DFT results

| Crystal | Symmetry | System | Theory | Remark | Result | experiment |
|---|---|---|---|---|---|---|
| Mg4STe3 | Pmm2 | neutral Te vacancy (site 1 of 2), 32-atom cell, from the pure elements | DFT (LDA) | - | formation enthalpy 3.4 eV | - |
| Al4In3As7 | Cm, no. 8 | P atom occupying an As lattice site (site 1 of 7), 1/21 substitution | DFT (r2SCAN) | - | calculated widest gap in the density of states around EF 1.200 eV; calculated E_LUMO − E_HOMO 1.200 eV | - |
| Ni2PtCo | I4/mmm, no. 139 | (1 0 0)-oriented surface, 7.2 Å thick film | hybrid DFT (HSE06) | - | net magnetic moment μ 1.1 μB per atom | - |
| In5AuSc | P4/mmm, no. 123 | neutral Sc antisite on the In site (12-fold site), 28-atom simulation cell, with respect to the elemental phases | DFT (r2SCAN) | - | formation enthalpy -1.3 eV | - |
| HgCd3MgTe5 | R3m, no. 160 | Bi atom occupying a Te lattice site (next to 3 Cd and 1 Mg), 1/20 substitution | DFT (PBEsol) | doubtful: the moment doesn't fit the electron count, so bands are partly filled on this k-mesh | calculated E_LUMO − E_HOMO 0.000 eV | - |
| PbF3 | Fm-3m, no. 225 | (0 0 1)-oriented surface, 13.5 Å thick film | DFT (PBEsol) | - | electron affinity 6.6 eV | - |
| Hf2TiTe6 | P-3m1 | - | r²SCAN+D3(BJ) | - | cell parameter a 3.909 Å; c-axis length 20.02 Å | - |
| TlOsO3 | R-3, no. 148 | neutral Tl antisite on the Os site, 40-atom host supercell | HSEsol | - | total magnetization of the cell 1 Bohr magnetons; largest single-site spin moment (m_max) 1.478 Bohr magnetons | - |
| NiCu2Ti5 | I4/mmm, no. 139 | - | DFT (r2SCAN) | - | Hill shear modulus 21.83 GPa; Young's modulus (Voigt–Reuss–Hill average) 62.21 GPa; Hill-averaged Poisson ratio 0.425; polycrystalline P-wave velocity 5.251 km s⁻¹; vt (polycrystal) 1.895 km s⁻¹; Debye temperature (elastic) 262.7 K | - |
| In2CuCo | P6/mmm, no. 191 | - | r²SCAN+rVV10 | - | N(E) within ~0.4 eV of EF 0.359 states/eV per atom; spin polarisation in the vicinity of the Fermi level -26.48 %; largest single-site spin moment (m_max) 1.632 Bohr magnetons | - |
| HgCu2GeSTe3 | Cm, no. 8 | (0 1 0)-oriented surface, 8.5 Å thick film | hybrid DFT (HSE06) | - | electron affinity 4.0 eV | - |
| rock-salt magnesium selenide | - | Ti atom occupying a Mg lattice site, 1/16 substitution | DFT (PBEsol) | doubtful: the moment doesn't fit the electron count, so bands are partly filled on this k-mesh | calculated widest gap in the density of states around EF 1.723 eV; calculated E_LUMO − E_HOMO 0.000 eV | undoped MgSe (zincblende, F-43m): band gap = 4.0 eV |
| Ga2In2BNP4 | Cm, no. 8 | - | PET-MAD-S 1.6 (machine-learned potential) | - | bulk modulus K 90 GPa | - |
| HfCs2Cl4Br2 | C2/m, no. 12 | - | TM | doubtful | direction-averaged hole mass mh (harmonic mean) 3.283 m_e | - |
| AgPd3La2P4 | C222, no. 21 | Pt atom occupying a Pd lattice site (4-fold site), 1/9 substitution | r²SCAN+SOC | doubtful: it includes the strain energy of another functional's geometry | ΔE_sub 0.1 eV | - |
| ZnCd2Mg2Te5 | I-4m2, no. 119 | - | hybrid DFT (HSE06) | - | calculated widest gap in the density of states around EF 2.159 eV; calculated E_LUMO − E_HOMO 2.159 eV | - |